{"compound": "S5 Te1 Ti3", "space_group": "P3m1, No. 156", "system": "P at the Te position, substitution level 1/4", "method": "rVV10", "substitution energy E_sub [eV]": 0.5}